Within DFT (r2SCAN), Zn2Pt3O8 (C2/m) (remark: elastically unstable) is found to have a crystal density of 9.32 g/cm³. Within DFT (r2SCAN), CsCl-type RhIn (Pm-3m) (remark: elastically unstable) is found to have a crystal density of 11 g/cm³. FePdO4 (I41md) was studied in r²SCAN+U, where its crystal density equals 6.10 g/cm³. Within DFT (r2SCAN), La₅Si₃ (I4/mcm) is found to have a crystal density of 5.71 g/cm³. As measured, it has a density of 5.828 g/cm³ (X-ray).